Simulation summary

amorphous InGaZnO_x (In/Ga/Zn molar ratio 1/3/2), O atom (neighbours Ga at 1.82 Å (which has 4 O), Zn at 2.07 Å (4 O), Zn at 2.15 Å (5 O), In at 2.22 Å (5 O); 3.13 Å from the defect) at an O vacancy holding one H (charge -1; as H on metal; the missing O was bonded to 2 Ga and 2 Zn; nearest metals Ga at 1.8 Å, Zn at 2.2 Å, Ga at 2.4 Å, Zn at 3.3 Å and Ga at 3.6 Å) by HSE06 ΔSCF on r²SCAN geometries (remark: not checked against measurements; a learned potential made the glass; metals trap two of the electrons, and in HSE06 such forms are almost never as stable as charge +1; without the cell's charged background, about 0.2 eV higher per unit of positive charge) => core-level O 1s binding-energy shift (relative to its element's mean in the defect-free film) -0.95 eV
Al2O3/4H-SiC(0001), O atom (bonded to 1 H at 0.96 Å and 2 Al at 1.82 to 1.98 Å; bonded to the added H; 3.2 Å into the amorphous Al2O3 from the interface at the Si face (0001) of 4H-SiC) at interstitial H (charge +1; 4.0 Å into the amorphous Al2O3 from the interface at the Si face (0001) of 4H-SiC) in a stack by PBEsol ΔSCF on HSE06 geometries (remark: atoms' shifts narrowly missed their lab check; one small model of the interface) => core-level O 1s binding-energy shift (relative to the same atom without the defect) 3.33 eV, initial-state part of the O 1s shift (relative to the same atom without the defect) 2.66 eV, final-state (screening) part of the O 1s shift (relative to the same atom without the defect) 0.67 eV
amorphous InGaZnO_x (In/Ga/Zn molar ratio 2/3/1), O atom (neighbours Ga at 1.88 Å (which has 4 O), In at 2.13 Å (5 O), In at 2.17 Å (6 O); 2.78 Å from the defect) at an O vacancy (charge +2; the missing O was bonded to 2 In, 1 Ga and 1 Zn; nearest metals In at 2.0 Å, Zn at 2.0 Å, In at 2.4 Å, Ga at 2.6 Å and Ga at 3.6 Å) by HSE06 ΔSCF on r²SCAN geometries (remark: not checked against measurements; a learned potential made the glass; without the cell's charged background, about 0.2 eV higher per unit of positive charge) => core-level O 1s binding-energy shift (relative to its element's mean in the defect-free film) -0.25 eV
Ga-Zn-O in the amorphous phase (Ga:Zn at. ratio 5:1), O atom (of a hydroxyl; neighbours Ga at 2.06 Å (which has 6 O), Zn at 2.07 Å (4 O), Ga at 2.25 Å (5 O); H at 0.971 Å; 0.97 Å from the defect) at interstitial H (charge +1; as a hydroxyl; nearest metals Ga at 2.3 Å, Zn at 2.3 Å, Ga at 2.6 Å, Ga at 2.7 Å and Ga at 2.8 Å) by HSE06 ΔSCF on r²SCAN geometries (remark: a learned potential made the glass; includes a lasting rearrangement of the glass; without the cell's charged background, about 0.2 eV higher per unit of positive charge) => core-level O 1s binding-energy shift (relative to its element's mean in the defect-free film) 1.13 eV
clean Co(0001), O atom (bonded to C, and to 3 Co of the surface) of intact adsorbed CF3COOH, coverage 1.19 per nm² by PBEsol ΔSCF on r²SCAN+rVV10 geometries (remark: not checked against measurements) => core-level O 1s binding-energy shift (relative to O bonded to C in gaseous CF3COOH, after adding the adsorbate-free surface's work function) -3.06 eV
In-Zn-O in the amorphous phase (In:Zn at. ratio 2:1), O atom (neighbours In at 2.11 Å (which has 5 O), In at 2.15 Å (6 O), In at 2.26 Å (6 O); 2.81 Å from the defect) at an O vacancy with one H 2.5 Å away (charge -1; as H on metal; the missing O was bonded to 4 In; the metals nearest to the vacant site are In at 1.6 Å, In at 1.9 Å, In at 2.4 Å, In at 2.6 Å and Zn at 3.6 Å) by HSE06 ΔSCF on r²SCAN geometries (remark: not checked against measurements; a learned potential made the glass; it may ionize in a larger cell; metals trap two of the electrons, and in HSE06 such forms are almost never as stable as charge +1; without the cell's charged background, about 0.2 eV higher per unit of positive charge) => core-level O 1s binding-energy shift (relative to its element's mean in the defect-free film) -0.79 eV
am-InGaZnO4 with a surface OH concentration of 6.9 per nm², O atom (in C6H15O3Ti; bonded to C and Ti) of the adsorbed product of the step O-Ti(OiPr)3* + H2O → O-Ti(OH)(OiPr)2* + iPrOH (earlier: Ti(OiPr)4 binds at O-H and loses OiPr as iPrOH), coverage 0.86 per nm² by r²SCAN ΔSCF on r²SCAN+rVV10 geometries (remark: not checked against measurements; one small patch, and a learned potential made the glass; the surface is metastable, as it has a lower form; the product may have lower forms) => core-level O 1s binding-energy shift (relative to O bonded to C and Ti in gaseous Ti(OiPr)4) -0.42 eV, initial-state part of the O 1s shift (relative to O bonded to C and Ti in gaseous Ti(OiPr)4) 0.43 eV, final-state (screening) part of the O 1s shift (relative to O bonded to C and Ti in gaseous Ti(OiPr)4) -0.85 eV
amorphous HfO2 film on amorphous SiO2, O atom (bonded to 1 Si at 1.66 Å and 2 Hf at 2.01 to 2.36 Å; 5.2 Å from the defect's centre; 1.1 Å into the amorphous HfO2 from the interface) at an O vacancy with added H (charge +3; 0.9 Å into the amorphous HfO2 from the interface) in a stack by PBEsol ΔSCF on HSE06 geometries (remark: atoms' shifts narrowly missed their lab check; one small model of the interface; includes a wider rearrangement of the stack; atoms move off their sites; the passivant doesn't stay bonded at the defect) => core-level O 1s binding-energy shift (relative to the mean line inside the amorphous HfO2 without the defect) 1.96 eV, initial-state part of the O 1s shift (relative to the mean line inside the amorphous HfO2 without the defect) 1.42 eV, final-state (screening) part of the O 1s shift (relative to the mean line inside the amorphous HfO2 without the defect) 0.54 eV
cubic Y2O3 [Ia-3], Sc on Y's site, charge 0, on the Y site with 6 O at 2.28 Å, atom: O with 1 Sc at 2.18 Å and 3 Y at 2.26 to 2.33 Å, 2.2 Å from the defect by r²SCAN ΔSCF (remark: such values missed their lab check) => core-level O 1s binding-energy shift (relative to the perfect crystal) -0.06 eV, initial-state part of the O 1s shift (relative to the perfect crystal) -0.01 eV, final-state (screening) part of the O 1s shift (relative to the perfect crystal) -0.05 eV
bare C54-TiSi2(001), O atom (bonded to 2 Si and Ti of the surface) of reacted Mo(CO)6 (split into C6MoO5 (on Si and Ti) and O (on Si and Ti)), coverage 0.64 per nm² by PBEsol ΔSCF on r²SCAN+rVV10 geometries (remark: not checked against measurements; the thin slab distorts; the surface is metastable, as it has a lower form; other products may be lower) => core-level O 1s binding-energy shift (relative to O bonded to C in gaseous hexacarbonylmolybdenum, after adding the adsorbate-free surface's work function) -4.40 eV
amorphous Al2O3 film on amorphous In3GaZn2O8, O atom (bonded to 1 H at 0.97 Å and 3 Al at 1.91 to 1.99 Å; bonded to the added H; 4.6 Å into the amorphous Al2O3 from the interface) at an O vacancy with added H and F (charge +2; 1.5 Å into the amorphous Al2O3 from the interface) in a stack by r²SCAN ΔSCF on HSE06 geometries (remark: atoms' shifts narrowly missed their lab check; one small model of the interface; includes a wider rearrangement of the stack) => core-level O 1s binding-energy shift (relative to the mean line inside the amorphous Al2O3 without the defect) 2.42 eV
amorphous InGaZnO_x (In/Ga/Zn molar ratio 5/1/6), O atom (of a hydroxyl; neighbours In at 2.24 Å (which has 6 O), In at 2.25 Å (5 O), Zn at 2.27 Å (5 O); H at 0.970 Å; 0.97 Å from the defect) at interstitial H (charge +1; as a hydroxyl; nearest metals In at 2.6 Å, In at 2.6 Å, Zn at 2.7 Å, Zn at 2.7 Å and In at 3.0 Å) by HSE06 ΔSCF on r²SCAN geometries (remark: a learned potential made the glass; without the cell's charged background, about 0.2 eV higher per unit of positive charge) => core-level O 1s binding-energy shift (relative to its element's mean in the defect-free film) 1.32 eV
amorphous Al2O3 film on amorphous InGaZn4O7, O atom (bonded to 3 Al at 1.73 to 1.86 Å; 2.7 Å from the defect's centre; 4.4 Å into the amorphous Al2O3 from the interface) at an O vacancy with added H (charge +3; 2.6 Å into the amorphous Al2O3 from the interface) in a stack by HSE06 ΔSCF (remark: atoms' shifts narrowly missed their lab check; one small model of the interface; includes a wider rearrangement of the stack; atoms move off their sites; the passivant doesn't stay bonded at the defect) => core-level O 1s binding-energy shift (relative to the mean line inside the amorphous Al2O3 without the defect) 1.08 eV
amorphous InGaZnO_x (In/Ga/Zn molar ratio 3/1/1), O atom (neighbours Ga at 1.92 Å (which has 5 O), In at 2.10 Å (5 O), In at 2.15 Å (6 O); 2.5 Å from the defect) at an O vacancy holding one H (charge -1; as H on metal; the missing O was bonded to 2 In and 1 Ga; nearest metals In at 2.0 Å, Ga at 2.2 Å, In at 2.3 Å, In at 3.4 Å and Ga at 3.6 Å) by r²SCAN ΔSCF (remark: not checked against measurements; a learned potential made the glass; metals trap two of the electrons, and in HSE06 such forms are almost never as stable as charge +1; without the cell's charged background, about 0.2 eV higher per unit of positive charge) => core-level O 1s binding-energy shift (relative to its element's mean in the defect-free film) 0.39 eV
α-cristobalite SiO2(101) with 4.9 single silanols per nm², O atom (in Cl2HOV; bonded to H and V; donating an H bond to O) of the adsorbed product of the step O-VCl3* + H2O → O-VCl2(OH)* + HCl (earlier: VCl4 binds at O-H and loses Cl as HCl), coverage 0.61 per nm² by PBEsol ΔSCF on r²SCAN+rVV10 geometries (remark: not checked against measurements; the product may have lower forms) => core-level O 1s binding-energy shift (relative to O bonded to 2 H in gaseous H2O) -2.43 eV
amorphous InGaZnO_x (In/Ga/Zn molar ratio 1/3/6), O atom (neighbours Ga at 1.92 Å (which has 4 O), Ga at 2.00 Å (4 O), Zn at 2.06 Å (4 O), Zn at 2.26 Å (4 O); 2.39 Å from the defect) at an O vacancy (charge +2; the missing O was bonded to 1 Ga and 3 Zn; nearest metals Ga at 2.0 Å, Zn at 2.1 Å, Zn at 2.7 Å, Zn at 2.8 Å and Ga at 3.4 Å) by r²SCAN ΔSCF (remark: not checked against measurements; a learned potential made the glass; without the cell's charged background, about 0.2 eV higher per unit of positive charge) => core-level O 1s binding-energy shift (relative to its element's mean in the defect-free film) 1.12 eV